Simulation summary

Crystal & Space group & Theory & Result \\
\hline
YAuSb & P63/mmc & DFT (r2SCAN) & crystallographic density Dx 8.74 g/cm^3; decomposition energy ΔEd (compound minus competing phases) 1 meV atom⁻¹; cohesive energy 4.36 eV atom⁻¹; DOS at EF 0.10 per eV per atom \\
BaCaAl & P63/mmc & DFT (r2SCAN) & crystallographic density Dx 3.17 g/cm^3; decomposition energy ΔEd (compound minus competing phases) 123 meV atom⁻¹; cohesive energy 2.64 eV atom⁻¹; DOS at EF 1.24 per eV per atom \\
CsRb2Au3Bi2 & P63/mmc & r²SCAN+rVV10 & crystallographic density Dx 7.81 g/cm^3; decomposition energy ΔEd (compound minus competing phases) 73 meV atom⁻¹; cohesive energy 2.73 eV atom⁻¹ \\
scheelite-type zirconium orthogermanate & - & r²SCAN+rVV10 & crystallographic density Dx 6.06 g/cm^3; decomposition energy ΔEd (compound minus competing phases) -15 meV atom⁻¹; cohesive energy 6.45 eV atom⁻¹ \\